{"formula": "vacuum-separated HfO2 (111) slab containing 5 cation planes and constructed from the non-centrosymmetric orthorhombic structure (space group Pca2_1)", "case": "polar axis c, with 1 HF taken up on each face per 45 Å² cell", "xc": "r²SCAN+rVV10", "remark": "not checked against measurements", "average nearest-neighbour bond length in cation plane 1 starting from the polarisation's positive face [angstrom]": 2.108, "average nearest-neighbour bond length in cation plane 2 starting from the polarisation's positive face [angstrom]": 2.123, "average nearest-neighbour bond length in cation plane 3 starting from the polarisation's positive face [angstrom]": 2.121, "average nearest-neighbour bond length in cation plane 4 starting from the polarisation's positive face [angstrom]": 2.120, "average nearest-neighbour bond length in cation plane 5 starting from the polarisation's positive face [angstrom]": 2.106}
{"formula": "a free-standing (100) film of 2 cation layers cut from non-polar orthorhombic (Pbcn) ZrO2", "case": "indexed on a 5.0 × 5.6 × 5.2 Å cell, bare", "xc": "r²SCAN+rVV10", "remark": "not checked against measurements; the Pbcn crystal isn't quite a minimum; the film left that phase as it relaxed, and what it became depends on the search", "average bond distance in metal layer 1 counting inward from the surface (mean of top and bottom) [angstrom]": 2.048}
{"formula": "unsupported (210) nanosheet comprising 12 cationic layers of antipolar Pbca-Hf0.5Zr0.5O2", "case": "indexed on a 10.0 × 5.2 × 5.1 Å cell, Hf and Zr in alternate planes, bare", "xc": "r²SCAN+rVV10", "remark": "not checked against measurements", "mean cation–anion bond length in cation layer 1 (numbered from the higher-vacuum-level side) [angstrom]": 2.069, "mean cation–anion bond length in cation layer 2 (numbered from the higher-vacuum-level side) [angstrom]": 2.136, "mean cation–anion bond length in cation layer 3 (numbered from the higher-vacuum-level side) [angstrom]": 2.137, "mean cation–anion bond length in cation layer 4 (numbered from the higher-vacuum-level side) [angstrom]": 2.141, "mean cation–anion bond length in cation layer 5 (numbered from the higher-vacuum-level side) [angstrom]": 2.142, "mean cation–anion bond length in cation layer 6 (numbered from the higher-vacuum-level side) [angstrom]": 2.141}